Computed values

transition-state theory on r2SCAN+rVV10 predicts that the reaction [C4H10O3P]* + Ru(dmbd)(CO)3 → [C4H10O3P]Ru(dmbd)(CO)2* + CO (Ru(dmbd)(CO)3 = tricarbonyl(2,3-dimethylbutadiene)ruthenium) at a full inhibitor layer of butylphosphonic acid (bound by BuPO3H2 → PC4H10O3* + ½ H2; 5.6 per nm²) on bare TiN(100) (1.78 nm² cell, gas at 10 Pa) (remark: not checked against measurements; from a constrained structure, not a true saddle; with estimated vibrations) has an Arrhenius activation energy of the reaction from the adsorbed state at 250 °C of 7.26 eV, a log10 of the frequency factor for reaction of the adsorbed molecule in s⁻¹ at 250 °C of 11.1, a common logarithm of the forward reaction rate coefficient (per second, from the adsorbed state) at 250 °C of -58.9 and a log10 of the reaction probability per surface collision at 250 °C of -74.2.
DD-r2SCAN gives the B–vacancy pair (V_{Si}–B_{Si}) in diamond cubic Si (total spin moment of 0 μB in the +1 charge state and 1 μB in the 0 charge state) (remark: such values missed their lab check) a vertical photoluminescence energy for electron capture at charge +1 of 0.80 eV, a vertical defect-to-conduction-band transition energy, initial charge 0 of 1.09 eV, an E_em for hole capture at q = 0 (vertical, if radiative) of 0.05 eV and a vertical valence-band-to-defect transition energy, initial charge +1 of 0.35 eV.
r2SCAN+rVV10 predicts that RuCp2 adsorbed on α-cristobalite SiO2(101) with 4.9 F per nm² (molecular adsorbate, areal density 0.61 nm⁻²) (remark: not checked against measurements) has an E_ads (negative for stable adsorption) of -0.47 eV.
DD-PBE0 on HSE06 geometries gives Ge on the N site (Ge_{N}) in wurtzite GaN (P6₃mc, #186) (charge 0, spin 1/2, about C1 symmetry, nucleus: Ga with 3 N at 1.91 to 1.93 Å and 1 Ge at 2.33 Å, 2.33 Å from the atom with the most spin) (remark: the isotropic part lacks core polarization) an A_iso(⁶⁹Ga) of 205 MHz and an axial hyperfine coupling constant b of ⁶⁹Ga (with A∥ = a + 2b) of 63.6 MHz.
r2SCAN meta-GGA predicts that Co1 Si2 (Fm3̄m, #225) (CaF2-type, under uniaxial tensile stress along [100]) (remark: run without spin, though a magnetic state lies lower at the highest stress; past the first instability in r2SCAN) has a bond length d of the most stretched Si–Si pair at a tensile strain of 60% of 4.250 Å, a bond length d of the most stretched Si–Si pair at a tensile strain of 62.5% of 4.317 Å and a bond length d of the most stretched Si–Si pair at a tensile strain of 65% of 4.383 Å.
GGA-PBEsol gives the Σ33(225) symmetric tilt grain boundary with a [11̄0] tilt axis in BCC Mo (remark: not checked against measurements) a work of separation, W_sep of 5.06 J/m2.
rev-vdW-DF2 predicts that the reaction CCHCHCHC(C)CHC* → CCHC(C)CHCCHC* + H* on Ru(10-11) has a C–H distance in the transition state, breaking bond of 1.53 Å, a transition-state imaginary-mode wavenumber with immobile slab atoms, sign dropped of 894 cm^-1, a Bader charge on the adsorbate in the transition state (net) of -1.93 e and a ZPE correction to the forward barrier of -0.17 eV.
rev-vdW-DF2 predicts that Ni(CH3C(O)CHC(CH2)O) adsorbed on Ni/Si-terminated NiSi(010) (axes b < a < c) has a shortest Ni–Si bond length between adsorbate and surface of 2.22 Å, a nearest-neighbor distance from adsorbate Ni to surface Ni of 2.49 Å, a shortest C–Si bond length between adsorbate and surface of 1.96 Å, a shortest O–Si bond length between adsorbate and surface of 1.72 Å, a shortest C–Ni bond length between adsorbate and surface of 2.16 Å and a shortest O–Ni bond length between adsorbate and surface of 2.14 Å.
r2SCAN with a full core hole predicts that an O atom (neighbours Zn at 1.99 Å (which has 4 O), Zn at 2.01 Å (4 O), Zn at 2.11 Å (4 O), In at 2.18 Å (6 O)) in amorphous oxide with a metal composition of In:Ga:Zn = 1:1:4 (no defects, quench #4, broadening = 1 eV, energy calibrated to expt. ZnO peak) (remark: such values missed their lab check; a learned potential made the glass) has an oxygen K-edge XAS onset (0.25 Mb cross-section threshold) of 531.93 eV, an O K-edge XAS centroid (528–548 eV) of 538.21 eV, an energy of the 1st of 2 peaks in the oxygen K-edge X-ray absorption spectrum of 534.8 eV and an O K-edge XAS peak position (peak 2 of 2) of 543.9 eV.
scalar-relativistic PBE0 gives the oxygen–iodine neutral-atom pair in isolation (lowest potential curve found, separated-atom asymptote set to zero) (remark: not checked against measurements) an interaction energy at a separation of 1.1 Å of 40.93 eV, an interaction energy at a separation of 1.2 Å of 22.61 eV, an interaction energy at a separation of 1.3 Å of 11.48 eV, an interaction energy at a separation of 1.4 Å of 4.861 eV, an interaction energy at a separation of 1.5 Å of 1.051 eV and an interaction energy at a separation of 1.6 Å of -1.037 eV.
DD-r2SCAN gives a N monovacancy (V_{N}) in beta-Si₃N₄ (N site with 3 Si ligands, mean bond length 1.74 Å, net spin moment 1 μB when the charge is 0 and 0 μB when it is -1, metastable geometry at charge 0) (remark: such values missed their lab check) an E(q = 0, R_eq of q = -1) − E(q = 0, R_eq of q = 0) of 1.07 eV, a S (q = 0, from the q = -1 geometry) of 20, an effective phonon energy ħΩ in charge state 0, along the 0/-1 configuration coordinate of 48 meV, an E(q = -1, R_eq of q = 0) − E(q = -1, R_eq of q = -1) of 1.09 eV, a S (q = -1, from the q = 0 geometry) of 18 and an effective phonon energy ħΩ in charge state -1, along the 0/-1 configuration coordinate of 54 meV.
PBE0-D3(BJ) on r2SCAN+rVV10 geometries gives one CO molecule in hydrogenated amorphous silicon (a-Si:H) containing 10% hydrogen (H₁₂Si₁₀₈ supercell) (remark: not checked against measurements; a learned potential made the glass; for the intact gas, which may also react with the glass; may be too low, as a cell with no path isn't counted; in some cells the gas is partly an ion, which semilocal DFT favours) a median permeation barrier over 2 cells (highest point on the lowest-barrier path through the glass, relative to the free gas) of 1.76 eV and an energy barrier for diffusion along the easiest path through the glass (highest point minus lowest-energy site, median of 2 supercells) of 1.69 eV.